{"formula": "rhombohedral Mg4AlSb (magnesium aluminum antimonide)", "sg": "R-3m", "case": "point defect Sb_Mg× (10-fold site), cell size N_atoms = 24", "xc": "PBE+D3", "remark": "doubtful", "electronic DOS in a window of about ±0.4 eV centered on the Fermi energy [states/eV per atom]": 0.259}
{"formula": "CsI", "sg": "Fm-3m", "case": "(001) surface, 11.4 Å film", "xc": "LDA", "ionization energy [eV]": 5.37, "observed": "CsI (Pm-3m): ionisation energy = 6.45 eV (photoelectric threshold)"}
{"formula": "hexagonal TaNbN2 (tantalum niobium nitride)", "sg": "P-6", "case": "point defect C_N, on 1 of 18 sublattice sites", "xc": "PBEsol", "ΔE_sub [eV]": 1.68}
{"formula": "trigonal InGaSbAs", "sg": "P3m1", "case": "(11-20) face, 4.4 Å thick", "xc": "PBE", "ionization energy [eV]": 5.21}
{"formula": "rhombohedral Li4Mg3Cd intermetallic", "sg": "R-3m", "case": "point defect Cu_Mg (8-fold site), on 1 of 12 sublattice sites", "xc": "r2SCAN", "ΔE_sub [eV]": 0.54}
{"formula": "monoclinic ZrTaN2 (zirconium tantalum nitride)", "sg": "C2/m", "case": "(010) face, 7.6 Å thick", "xc": "PBEsol", "nearest-neighbor distance averaged over all atoms [angstrom]": 2.116, "separation of the film's two opposite outermost atomic planes [angstrom]": 6.149, "minimum distance between any two atoms [angstrom]": 1.988}
{"formula": "rhombohedral TlBiSeTe", "sg": "R3m", "case": "(11-20) face, 4.4 Å thick", "xc": "PBEsol", "ionization energy [eV]": 4.79}
{"formula": "monoclinic KLaTi2O6 (potassium lanthanum titanium oxide)", "sg": "Cm", "case": "point defect V_Ti× (site 1 of 2), cell size N_atoms = 30", "xc": "vdW-DF-C09", "total spin magnetic moment of the cell [Bohr magnetons]": 4, "largest on-site spin moment [Bohr magnetons]": 0.693}
{"formula": "monoclinic SnGeCSi5", "sg": "Cm", "xc": "LDA", "mean atomic volume [Å3/atom]": 18.3}
{"formula": "cubic Mn4CoNi3Al4Si4", "sg": "P-43m", "xc": "PBEsol", "remark": "doubtful: it includes the strain energy of another functional's geometry", "mixing enthalpy with respect to F-43m MnCoAlSi and F-43m MnNiAlSi [meV atom⁻¹]": -19.39}
{"formula": "PbCdTe2", "sg": "R-3m", "xc": "MACE-MPA-0 (machine-learned potential)", "second-order elastic constant C44 [GPa]": 18.11}
{"formula": "trigonal AlBNP", "sg": "P3m1", "case": "(11-20) face, 7.9 Å thick", "xc": "r2SCAN", "nearest-neighbor distance averaged over all atoms [angstrom]": 1.708, "separation of the film's two opposite outermost atomic planes [angstrom]": 6.826, "minimum distance between any two atoms [angstrom]": 1.409}
{"formula": "L21 TiFe2Sn", "case": "point defect Nb_Ti, x_Nb = 25%", "xc": "PBEsol", "electronic DOS in a window of about ±0.4 eV centered on the Fermi energy [states/eV per atom]": 0.521, "spin polarization near EF [%]": 26.30, "largest on-site spin moment [Bohr magnetons]": 0.171}
{"formula": "orthorhombic MoReS4 (molybdenum rhenium sulfide)", "sg": "Pmma", "case": "2D form, 1-layer slab", "xc": "optB88-vdW", "E_form [eV per atom]": -0.74}
{"formula": "rhombohedral AgBiSe2", "case": "point defect Ag_Bi×, supercell size: 28 atoms, reference: pure elements", "xc": "BLYP", "remark": "doubtful: it includes the strain energy of another functional's geometry", "formation energy E_f [eV]": 0.30}
{"formula": "monoclinic VNbS4 (vanadium niobium sulfide)", "sg": "Pm", "case": "2D form, 1-layer slab", "xc": "PBE+D3(BJ)", "electronic DOS in a window of about ±0.2 eV centered on the Fermi energy [states/eV per atom]": 0.485, "spin polarization near EF [%]": -22.69, "largest on-site spin moment [Bohr magnetons]": 0.986}
{"formula": "Fe2Ni", "sg": "I4/mmm", "case": "Cr substituting for Fe, under -2% of biaxial strain in the (001) plane, 25% Cr", "xc": "PBE", "remark": "doubtful", "electronic DOS in a window of about ±0.4 eV centered on the Fermi energy [states/eV per atom]": 1.032, "spin polarization near EF [%]": -34.20, "total spin magnetic moment of the cell [Bohr magnetons]": 5.284, "largest on-site spin moment [Bohr magnetons]": 2.314}
{"formula": "β-FeB", "case": "(010) face, 7.4 Å thick", "xc": "r2SCAN", "remark": "doubtful: it includes the strain energy of another functional's geometry", "surface energy σ [J m⁻²]": 2.98}
{"formula": "monoclinic SnGeTeSe", "sg": "Cm", "xc": "PW91", "remark": "doubtful: it includes the strain energy of another functional's geometry", "E_form [eV per atom]": -0.24}
{"formula": "orthorhombic Hf2Ti2NbC4N", "sg": "Imm2", "xc": "r²SCAN+rVV10", "remark": "doubtful: it includes the strain energy of another functional's geometry", "mixing enthalpy with respect to Imm2 Hf2Ti2NbN5 and Imm2 Hf2Ti2NbC5 [meV atom⁻¹]": -43.42}
{"formula": "CrPt3Se8", "sg": "P2/m", "case": "sheet, 2 layers", "xc": "LDA", "electronic DOS in a window of about ±0.2 eV centered on the Fermi energy [states/eV per atom]": 0.305, "spin polarization near EF [%]": 44.93, "largest on-site spin moment [Bohr magnetons]": 2.521}
{"formula": "hexagonal Ni2SbTe2", "sg": "P6_3/mmc", "case": "2D form, 1-layer slab", "xc": "rev-vdW-DF2", "E_vac − EF [eV]": 4.89}
{"formula": "monoclinic SnGeSe4", "sg": "P2/m", "case": "2D form, number of layers: 2", "xc": "r²SCAN+D3(BJ)", "nearest-neighbor distance averaged over all atoms [angstrom]": 2.599, "z_max − z_min of the atomic positions [angstrom]": 9.300, "average interlayer spacing [angstrom]": 6.195}
{"formula": "AlIn2P2As", "sg": "Cm", "xc": "PET-MAD-S 1.6+D3(BJ) (machine-learned potential)", "mean atomic volume [Å3/atom]": 24.4}